DFT results

compound, symmetry, system, theory, remark, result
ZrAuIn, P-62m, "(10-10) surface, 12.4 Å film", LDA, -, density of states within about 0.2 eV of the Fermi energy 0.829 states/eV per atom
NiScMg (101), P4/mmm, 9.1 Å film, HSE06, -, density of states within about 0.2 eV of the Fermi energy 0.537 states/eV per atom
PtSrAs, -, "slab cut parallel to the (11-20) plane, about 11 Å thick (on the ordered crystal's own axes)", MS1, -, density of states within about 0.2 eV of the Fermi energy 0.430 states/eV per atom
NiAs-type NbS, P63/mmc, "(10-10) surface, 16.9 Å film", HSE12s, -, density of states within about 0.2 eV of the Fermi energy 0.479 states/eV per atom
Ta2NbRu, Fm-3m, "(110) surface, 13.5 Å film", HISS+SOC, -, density of states within about 0.2 eV of the Fermi energy 0.587 states/eV per atom
ZnPd6La2, P-3m1, -, BEEF-vdW, -, density of states within about 0.2 eV of the Fermi energy 0.261 states/eV per atom
NbHf3CN2, Imm2, -, PBEsol, -, density of states within about 0.2 eV of the Fermi energy 0.443 states/eV per atom
Ga2InBaGe (100), C2, 4.8 Å film, HSE06, doubtful, density of states within about 0.2 eV of the Fermi energy 0.746 states/eV per atom
Pd2SrP4 (100), I4/mmm, 10.3 Å film, LDA, -, density of states within about 0.2 eV of the Fermi energy 0.181 states/eV per atom
BiSc2Se, R-3m, -, PBEsol, -, density of states within about 0.2 eV of the Fermi energy 0.516 states/eV per atom; average v_F 4.430 10⁵ m/s; VRH shear modulus G 42.22 GPa; Hill Young's modulus E_H 106.9 GPa; c11 124.8 GPa; c12 39.65 GPa
Sn2Al3ZnCa3 (10-10), P-62m, 6.3 Å film, SCAN+rVV10, -, density of states within about 0.2 eV of the Fermi energy 0.591 states/eV per atom
RuRh4Pt4, I4/mmm, "(100) surface, 4.1 Å film", HSE06, -, density of states within about 0.2 eV of the Fermi energy 1.246 states/eV per atom
Rh3Ti, -, "slab cut parallel to the (111) plane, about 13 Å thick", HSE06, -, density of states within about 0.2 eV of the Fermi energy 0.632 states/eV per atom
Ga2InNi2, -, "slab cut parallel to the (10-10) plane, about 11 Å thick (on the ordered crystal's own axes), with Zn for the outermost Ga", HSE06, -, density of states within about 0.2 eV of the Fermi energy 0.348 states/eV per atom
In2PdPt2Zr3Mg (010), Amm2, 13.1 Å film, PBEsol, -, density of states within about 0.2 eV of the Fermi energy 0.844 states/eV per atom
Pb2FeLiO6 (010), C2/c, 7.9 Å film, PBEsol, not the ground state, density of states within about 0.2 eV of the Fermi energy 0.222 states/eV per atom; spin polarization near E_F 9.29 %; largest atomic spin magnetic moment 2.870 Bohr magnetons